Simulation summary

Formula & Space group & Case & Theory & Remark & Energy of substitution [eV] \\
\hline
D024 TiPd3 & P63/mmc & Mg substituting for Ti (site 2 of 2), 1 in 12 & r²SCAN & doubtful & -0.21 \\
SbSe$_{4}$Y$_{5}$ & C2/m, monoclinic & P$_{\mathrm{Se}}$ (site 2 of 2), site fraction 1/20 & LDA & doubtful: it includes the strain energy of another functional's geometry & -0.12 \\
InGaS3 & P61 & Se substituting for S (site 2 of 3), 1 in 18 & r²SCAN & - & 0.21 \\
Ge$_{8}$MoNb$_{2}$Ta & Pm, monoclinic & Ga$_{\mathrm{Ge}}$ (site 1 of 8), site fraction 1/16 & r²SCAN & - & 0.57 \\
Ni$_{2}$Si$_{6}$Ti & P$\bar{3}$m1, trigonal & Hf$_{\mathrm{Ti}}$, site fraction 1/4 & r²SCAN & - & 0.07 \\
Fe2Bi5O12 & P-1 & S substituting for O (site 3 of 4), 1 in 24 & PBEsol & not the ground state; doubtful: it relaxed to a cell whose proportions differ from the given one's by over 8% & 2.49 \\
Al$_{5}$MoTi$_{2}$ & P4/mmm, tetragonal & Zr$_{\mathrm{Ti}}$ (site 2 of 2), site fraction 1/8 & r2SCAN+SOC & - & 0.17 \\
Nb3Si2 & P4/mbm & Ca substituting for Nb (6-fold site), 1 in 18 & PBEsol & - & 1.54 \\
Sn3ZnO4 & Amm2 & Ga substituting for Zn (site 1 of 2), 1 in 4 & HSE06+D3(BJ) & doubtful: it includes the strain energy of another functional's geometry & -0.01 \\
ordered In$_{0.4}$Ga$_{0.6}$As$_{0.6}$Sb$_{0.4}$ & Cm, monoclinic & Sn$_{\mathrm{As}}$ (site 1 of 3), site fraction 1/9 & PET-OMat-S+D3(BJ) (machine-learned potential) & - & 0.77 \\
O$_{4}$SnSr$_{2}$ & P4$_{2}$/ncm, tetragonal & Sc$_{\mathrm{Sr}}$, site fraction 1/8 & HSE06 & doubtful: it includes the strain energy of another functional's geometry & 0.58 \\
MoS$_{2}$Se$_{2}$Ti & P3m1, trigonal & Br$_{\mathrm{S}}$ (next to 3 Ti), site fraction 1/8 & PET-OMAD-S (machine-learned potential) & doubtful: it includes the strain energy of another functional's geometry & -0.29 \\
B$_{3}$Mo$_{5}$ & Fmmm, orthorhombic & C$_{\mathrm{B}}$ (10-fold site), site fraction 1/12 & HSE06 & - & 2.26 \\
BC$_{4}$CsN$_{4}$ & C2/c, monoclinic & Ge$_{\mathrm{B}}$, site fraction 1/4 & HSE06 & - & 4.70 \\
ScMnPd6 & P4/mmm & Ti substituting for Mn, 1 in 4 & PBEsol & - & -2.09 \\
Cu$_{2}$HgS$_{4}$Sn & I$\bar{4}$2m, tetragonal & Zn$_{\mathrm{Hg}}$, site fraction 1/4 & PBEsol & - & -1.13 \\
As$_{7}$GaIn$_{6}$ & Cm, monoclinic & Pb$_{\mathrm{In}}$ (site 6 of 6), site fraction 1/18 & r²SCAN & doubtful & 1.22 \\
GeZr & Pnma, orthorhombic & Sb$_{\mathrm{Ge}}$, site fraction 1/16 & r²SCAN & - & 1.06 \\
Si$_{3}$Ta$_{5}$ & Fmmm, orthorhombic & Zn$_{\mathrm{Si}}$ (9-fold site), site fraction 1/12 & PBEsol & doubtful & 1.27 \\
Al$_{2}$TaZn & P4/mmm, tetragonal & Sn$_{\mathrm{Ta}}$, site fraction 1/8 & PBEsol & - & 2.05 \\
AgTi$_{12}$Zn$_{3}$ & P4/mmm, tetragonal & Cu$_{\mathrm{Zn}}$ (site 2 of 2), site fraction 1/6 & PBEsol & - & 0.58 \\
ThSi2-type YSi2 & I41/amd & Ti substituting for Y, 1 in 10 & r2SCAN-L & doubtful: it includes the strain energy of another functional's geometry & 1.95 \\
Ca$_{2}$IrRuSn$_{4}$ & Amm2, orthorhombic & Fe$_{\mathrm{Ir}}$, site fraction 1/4 & PBEsol & - & 1.37 \\
beta1-Ni$_{3}$Si & - & Al$_{\mathrm{Ni}}$, site fraction 1/24 & optB86b-vdW & doubtful: it includes the strain energy of another functional's geometry & -0.21 \\